{"formula": "Cu2ZnTiS4", "sg": "I-4", "case": "temperature: 300, bands: hse06, doping: 19", "xc": "Boltzmann transport at a constant relaxation time (r2SCAN's bands fitted to HSE06's, with spin-orbit coupling)", "Seebeck coefficient with 10¹⁹ holes per cm³ at 300 K from the bands alone [μV/K]": 483, "conductivity mass with 10¹⁹ holes per cm³ at 300 K [mₑ]": 1.57, "complexity factor with 10¹⁹ holes per cm³ at 300 K": 4.5, "peak power factor with holes at 300 K for 10 fs [μW/(cm K²)]": 24.0, "peak power factor with holes at 300 K for 10 fs along the best axis [μW/(cm K²)]": 28.1, "ratio of the best axis's peak power factor with holes at 300 K to the worst axis's at that doping": 1.8}
{"formula": "NaAsSeS", "sg": "Cc", "xc": "DD-r2SCANH with spin-orbit coupling", "excess of the least direct gap over the band gap by DD-r2SCANH [eV]": 0.00}
{"formula": "RbCoMnO4", "sg": "P21/m", "xc": "r2SCAN+U", "magnetic moment [μB per atom]": 0.00}
{"formula": "SrTi2O5", "sg": "Pmmn", "xc": "DFT-r2SCAN", "density [g/cm³]": 3.99, "energy above competing phases [meV/atom]": 17, "cohesive energy [eV/atom]": 6.56}
{"formula": "Lu2Y2C3", "sg": "I213", "xc": "DFT-r2SCAN", "volume [Å³ per atom]": 16.7}
{"formula": "AlAs3Te6", "sg": "Cm", "xc": "HSEsol", "formation energy [eV per atom]": -0.14}
{"formula": "Mo3AlC", "sg": "Cmcm", "xc": "DFT-r2SCAN", "calculated band gap [eV]": 0.00}
{"formula": "Ta3WNi4B4", "sg": "Pmm2", "xc": "DFT-r2SCAN", "volume [Å³ per atom]": 10.8}
{"formula": "BaHo2PdO5", "sg": "P4/mbm", "xc": "DFT-r2SCAN", "density [g/cm³]": 8.85}
{"formula": "KCdInAs2", "sg": "Pnma", "xc": "HSE06+D3", "volume [Å³ per atom]": 26.5}
{"formula": "Cs3Ti2O2Br7", "sg": "Cmcm", "xc": "an independent-particle absorption spectrum (r2SCAN, shifted to HSE06's gap)", "calculated height of the onset of absorption above the band gap [eV]": 0.11, "birefringence at 589 nm": 0.107, "refractive index at 589 nm": 1.91}
{"formula": "NbBe2C2", "sg": "P-3m1", "xc": "DFT-r2SCAN", "resistivity at 300 K of a square wire 8 nm wide in r2SCAN [μΩ cm]": 35.3}
{"formula": "CaGa4O7", "sg": "C2/c", "xc": "r2SCANh", "calculated least direct gap [eV]": 4.26, "calculated band gap with spin-orbit coupling [eV]": 4.26, "density [g/cm³]": 4.44, "energy above competing phases [meV/atom]": -3}
{"formula": "BaPb4O5", "sg": "P4/n", "xc": "HSEsol", "calculated band gap [eV]": 2.72}
{"formula": "TiNb4N10", "sg": "P4/mmm", "xc": "DFT-r2SCAN", "shear modulus [GPa]": 83, "Young's modulus [GPa]": 214}
{"formula": "InGa2Sb3", "sg": "Cc", "xc": "DFT-HSE06", "calculated band gap [eV]": 0.65}